Calculated properties

PBEsol ΔSCF on r²SCAN+rVV10 geometries predicts that a C atom (bonded to H and 3 F) of intact adsorbed CHF3 on amorphous Al2O3 with 7.2 F atoms/nm² (coverage = 0.90/nm2) (remark: its lab check passed, but had no case like this; one small patch, and a learned potential made the glass; the surface is metastable, as it has a lower form; less sure, as electrons probably drifted into a level that the hole pulls down) has a C 1s binding energy (referenced to the vacuum level of the adsorbate-free surface, calibrated to one measured line) of 298.98 eV.

rev-vdW-DF2 gives an ordered monolayer of the sulfonic acid C8H18O3S (R-SO3H → RSO3* + ½ H2, R = octyl) on clean Mo(110) (coverage 4.77 molecules nm⁻², 1 per surface cell) a number of tail bonds in the gauche conformation of 0 per cell, an average number of bonds between adsorbate and surface, Nb of 3 per molecule and an average O(molecule)–Mo(surface) bond distance of 2.24 Å.

r²SCAN+rVV10 on rescaled r²SCAN geometries gives He bound to the Cu vacancy in copper dialuminide (space group I4/mcm) (He coordination: 10 Al + 3 Cu, one Al relocated (Al site → Cu site)) (remark: not checked against measurements) a ZPE-uncorrected E_bind(He_i–vacancy) with attraction taken as positive of 0.58 eV and a vacancy trap binding energy for the helium interstitial (attraction positive, r2SCAN ZPVE included) of 0.59 eV.

r²SCAN with semicore states predicts that an O atom (bonded to 1 In and 2 Zn at 1.85 to 2.12 Å) in low-density amorphous InGaZnO4 (5.24 g/cm³) (defect-free, melt-quenched sample 1) (remark: such values missed their lab check; a learned potential made the glass) has a ¹⁷O quadrupolar coupling constant C_Q of 4.55 MHz.

r²SCAN+rVV10 predicts that TiN(111), with a full layer of O in the places of the next N, after adsorbing 9.7 Cl per nm² (surface area of 0.93 nm² per cell) (remark: a rebuilt layer, which a real surface needn't reach) has a no. of broken back bonds (whole cell) of 24.

transition-state theory on r²SCAN+rVV10 predicts that (2,4-dimethylpentadienyl)(ethylcyclopentadienyl)ruthenium adsorbed on a full inhibitor layer of pyridine (bound by pyridine → pyridine*; 2.5 per nm²) on clean Ru(0001) (supercell area 1.57 nm², p_gas = 10 Pa) (remark: not checked against measurements; with estimated vibrations) has a log10 of the fractional coverage of physisorbed or chemisorbed intact molecules in equilibrium with the gas at 250 °C, not counting reactions of -7.4.

r²SCAN gives a Ga atom (bonded to 4 O; to 5 O without the defect; 2.23 Å from the defect) at an O vacancy (charge +2; the missing O was bonded to 3 Ga; nearest metals Ga at 2.0 Å, Ga at 2.2 Å, Ga at 2.4 Å, Zn at 3.1 Å and Ga at 3.1 Å) in amorphous GaZnO_x (Ga/Zn = 2/1) (remark: not checked against measurements; a learned potential made the glass; without the cell's charged background, about 0.2 eV higher per unit of positive charge; with the core hole its sign may differ) an initial-state Ga 1s core-level shift (CLS) from the mean Ga binding energy in the defect-free film of 0.60 eV and an initial-state Ga 1s core-level binding energy shift relative to the same atom in the defect-free structure of 0.62 eV.

r²SCAN+rVV10 predicts that the reaction O-SiMe2(NMe2)* + N2O → O-SiMe(NMe2)(OMe)* + N2 (oxidant's insertion; following O-H* + SiMe2(NMe2)2 → O-SiMe2(NMe2)* + HNMe2; the grafted Si is bonded to one O of the surface) on α-cristobalite SiO2(101) with 4.9 single silanols per nm² (1.63 nm² cell) (remark: not checked against measurements) has a precursor-state adsorption energy before reaction (negative = bound) of -0.29 eV, a reaction energy with both reactants and products at infinite separation of -2.90 eV, an E(separated products, best site found) − E(separated reactants) of -3.04 eV, an E(adsorbed products) − E(separated reactants), before desorption of -3.06 eV and a desorption energy of the gas-phase product of 0.16 eV.

r²SCAN-D4//ωB97X-D3(BJ) gives the gas-phase dissociation HfF2 → HfF + F (remark: not checked against measurements; the spin-orbit correction may lower a closed shell slightly too much) an energy required to break the bond at T = 0 K of 6.85 eV.

PBE0-D3(BJ) on r²SCAN+rVV10 geometries gives the reaction Si-Si + HCl → Si-Cl + H-Si of one molecule with one Si-Si bond in a-SiC:H with 42 at.% H (modeled as Si40C44H60) (at one 2.39 Å bond picked as typical, with the attacked Si bonded to 2 C and 2 Si, and the leaving Si to 1 H, 2 C and 1 Si at angles of 98°, 116° and 116° to the bond) (remark: the same calculation in r2SCAN+rVV10 missed its lab check on reaction energies; the glass is a bond-switching model) a reaction energy relative to the gas-phase molecule and the pristine glass (negative = exothermic) of -0.57 eV.

rev-vdW-DF2 gives adsorbed CH2CCH2 on Cu(111) a shortest interfacial C–Cu bond, adsorbate C to surface Cu of 1.97 Å, a longest carbon-hydrogen bond length in the adsorbate of 1.10 Å and an internal C-C bond length of the adsorbate of 1.43 Å.

optB88-vdW//r²SCAN+rVV10 gives the reaction PH2(tBu) → PH(tBu)* + H* (opening one of the surface's Si-Si bonds; PH2(tBu) = (tert-butyl)phosphine) on Si(110) slab with one H adsorbed on each Si atom of the top layer (A = 1.25 nm² per cell) (remark: r2SCAN+rVV10 missed its lab check on barriers) a transition-state energy relative to the adsorbed state of 1.58 eV and a transition-state energy referenced to the reactants at infinite separation of 1.16 eV.

ωB97M-V with measured sublimation enthalpies predicts that the reaction IrH(PF3)4(g) + 1/4 CH3CH2OH(g) → Ir(s) + 4 PF3(g) + 1/2 CH4(g) + 1/4 H2O(g) (remark: this method missed its lab check) has a reaction enthalpy ΔH at T = 298 K of 1.96 eV.

PBE0-D3(BJ) gives the gas-phase reaction TiCp2Me2 + H2O → TiCpMe2(OH) + CpH (remark: not checked against measurements; the barrier from the reactants' complex may be much higher) a one-step barrier height in enthalpy at 298 K with respect to the free reactants of 87.3 kJ/mol and a single-step activation entropy from isolated reactants at T = 298 K, p = 1 bar of -136 J/(mol K).

r²SCAN+rVV10 gives the polar Pca2₁ phase of ZrO2 with 3.12 cat.% Ba and compensating vacancies on 1.56% of O sites (in-plane cell vectors of the polar phase's (111) plane scaled by +3% biaxial strain, own orientation of lowest energy, one special quasi-random Zr31BaO63 cell) an effective coordination number of Ba of 7.0, a mean bond distance of Ba to its bonded neighbours of 2.618 Å, an effective coordination number of Zr of 6.3, a mean bond distance of Zr to its bonded neighbours of 2.148 Å, an effective coordination number of O of 3.2 and a mean bond distance of O to its bonded neighbours of 2.150 Å.

HISS gives an O-vacancy center near the interface of a nitrided SiO2 gate dielectric on polar-oriented 4H-SiC (2.3 Å into the amorphous SiO2 film, measured from interface 2 (C-polar (000-1) surface of 4H-SiC in contact with nitrided SiO2), site with 2-fold coordination to Si) (remark: one site in one model; not converged with the cell's size; the same calculation in HSE06 missed its lab check) an effective correlation energy U_eff at charge state +1 of -0.63 eV.

harmonic transition-state theory on RPBE//rev-vdW-DF2 predicts that C2H2* dissociation to 2 CH* on Rh(111) pre-covered with 15.9 Si atoms/nm² (in-plane cell area 1.01 nm²) has a log₁₀ of the forward rate constant kf (s⁻¹) at 200 °C of 2.9, a log₁₀ of the forward rate constant kf (s⁻¹) at 300 °C of 4.6, a log₁₀ of the forward rate constant kf (s⁻¹) at 400 °C of 5.9, a lg(k_rev/s⁻¹) at 300 °C, site-normalised, unit coverages of 0.4 and a log10 of the probability of reaction per surface impingement from the gas at 300 °C of -0.6.

HSE06 (relaxed in HSE06) predicts that N on O's site in amorphous In-Zn oxide (In:Zn = 1:2) (at an O site originally bonded to Zn at 1.88 Å, Zn at 1.92 Å, Zn at 1.94 Å, Zn at 2.12 Å, Fermi level at the conduction band minimum, against ½N2 and ½O2) (remark: a learned potential made the glass; not checked against measurements, and a related check on crystals missed; one site in one model) has an E_form, charge state +1 of 5.18 eV, an E_form, charge state 0 of 4.62 eV and an E_form, charge state -1 of 4.34 eV.

LDA predicts that (Mg, Hf)-codoped wurtzite AlN (12.5% and 12.5% of cation sites, respectively) with the dopants ordered into continuous columns parallel to c (σ = 0, Al36Mg6Hf6N48 supercell) (remark: the same calculation in r2SCAN+rVV10 missed its lab check) has a kt2 (electromechanical coupling) of 14.1 %.

r²SCAN predicts that hydrogen interstitial defect in a-In-Ga-O, In/Ga = 3/1 (180-atom model no. 3, EF = E_CBM, chemical potential from ½H2) (remark: a learned potential made the glass; the activation energy is too high, to judge by measurements) has a combined formation (lowest) and long-range migration energy, E_f + Eb, in the +1 charge state of -0.27 eV.

r²SCAN+rVV10 with PBEsol's Born charges and ε∞ predicts that anatase TiO2 with 1 W for Ti and 2 N for O in 8 formula units (lowest arrangement found, stress-free, space group Cm, the ideal anatase cell's axes a ≤ b, single domain at 0 K and fixed strain) (remark: this method missed its lab check) has a smallest principal static dielectric constant εs,min of 26.4, a middle eigenvalue of the static dielectric tensor of 50.8 and a static relative permittivity εr (maximum principal value) of 57.6.

DD-PBE0 predicts that H interstitial in amorphous Ga2O3 (electron chemical potential at the CBM, ½H2 as the reservoir) (remark: a learned potential made the glass; the activation energy is too high, to judge by measurements) has a standard deviation across samples of the minimum formation energy plus long-range diffusion barrier, charge +1 of 0.09 eV.

HSE06 gives Ge on Mg's site in MgO (space group Fm-3m) (in its lowest form at each charge) (remark: not checked against measurements) an ε(+2/0) − E_VBM at ΔV/V = -1.5% (hydrostatic) of 4.167 eV, an ε(+2/0) − E_VBM at ΔV/V = +1.5% (hydrostatic) of 4.038 eV, an ε(+2/0) − E_VBM at -2% biaxial (001) strain of 4.186 eV, an ε(+2/0) − E_VBM at +2% biaxial (001) strain of 3.975 eV, a CTL (+2/0) referenced to the valence band edge at -1% strain, uniaxial loading along [110] of 4.097 eV and a CTL (+2/0) referenced to the valence band edge at +1% strain, uniaxial loading along [110] of 4.028 eV.

r²SCAN-D4/SMD//B3LYP-D4 predicts that the aqueous cleavage of the Si-H bond of Si(OSiH3)3-H (a cluster model of silicon's native oxide) by F⁻ with NH4⁺ (3 further explicit waters, etchant at 1 mol/L, its parts already together, associative path) (remark: this method missed its lab check) has a complexation free energy at 25 °C (reactant complex minus separated reactants) of 22.5 kJ/mol, a Gibbs free energy of the first transition state (Si-F bond formation) relative to the separated reactants at 25 °C of 35.1 kJ/mol, a ΔG of the adduct intermediate with respect to the separate reactants at 25 °C of 27.8 kJ/mol, a ΔG(separated reactants → TS2) at 25 °C (2 H transfers with Si–H bond breaking) of 62.7 kJ/mol and a product-complex free energy at 25 °C, referenced to the free reactants of -62.3 kJ/mol.

scalar-relativistic r²SCAN predicts that the K–Rh pair (neutral atoms, isolated) (lowest-energy state found, μ > 0 for Rh(δ+) polarity) has a dipole at 0.25 Å internuclear separation of 0.88 D, a dipole at 0.3 Å internuclear separation of -0.05 D, a dipole at 0.35 Å internuclear separation of -1.88 D, a dipole at 0.4 Å internuclear separation of -1.90 D, a dipole at 0.45 Å internuclear separation of -4.07 D and a dipole at 0.5 Å internuclear separation of -4.03 D.

LDA predicts that oxygen-deficient antipolar Pbca ZrO2 with cation fractions of 6.25% Al and 3.12% Ce compensated by vacancies at 1.56% of the oxygen positions (no applied stress, one SQS realization with cell contents Zr29Al2CeO63) (remark: not checked against measurements) has an energy difference from the polar Pca2_1 phase, E − E(Pca2_1) of -5.5 meV per formula unit.

r²SCAN predicts that La2Rh2In (space group P4/mbm) (geometry optimized at the r²SCAN level) has a G/A (ballistic) across (001) of 0.382 ×10¹⁵ S/m², a G/A (ballistic) across (100) of 0.260 ×10¹⁵ S/m², a G/A (ballistic) across (110) of 0.259 ×10¹⁵ S/m², a G/A (ballistic) across (101) of 0.371 ×10¹⁵ S/m² and a G/A (ballistic) across (111) of 0.358 ×10¹⁵ S/m².

rev-vdW-DF2 predicts that Si3H8 adsorbed on Si-terminated PtSi(011) (axes b < a < c) (remark: this method missed its lab check on binding energies) has a harmonic free energy of adsorption at 10 Pa and 200 °C of 0.74 eV, a harmonic free energy of adsorption at 10 Pa and 300 °C of 0.98 eV and a harmonic free energy of adsorption at 10 Pa and 400 °C of 1.22 eV.

HISS predicts that an O vacancy near the interface of amorphous Al2O3 on amorphous SiO2 (3.0 Å into the amorphous SiO2 from interface 2, at a site bonded to 2 Si) (remark: one site in one model; a metastable level in HSE06; the same calculation in HSE06 missed its lab check) has a +1/0 CTL referenced to the VBM of amorphous Al2O3 of 2.98 eV.

LDA predicts that Hf0.5Zr0.5O2 (Pca2₁) doped with Ti at 25% of the cation sublattice (no applied stress, one SQS realization with cell contents Hf12Zr12Ti8O64) (remark: not checked against measurements) has a VRH bulk modulus of 202 GPa and an arithmetic mean of the Voigt and Reuss shear moduli of 106 GPa.

r²SCAN gives O migration by the interstitial mechanism in TiAl3 (space group I4/mmm) (at the highest saddle for diffusion in three dimensions, O next to 2 Al) an O Bader charge of -1.72 e and a volume of the O atom's Bader basin of 11.9 Å3.

rev-vdW-DF2 gives a bilayer of H-WSTe (S-W-Te from the bottom) on MoSe2 in AbA CbC stacking (sites lettered from the bottom, anions in capitals, strained to a common lattice) (remark: not checked against measurements; sensitive to the choice of valence shells) a relative stacking energy (AbA BaB set to zero) of 10.54 meV per unit cell and an interlayer distance between facing atomic planes of 3.087 Å.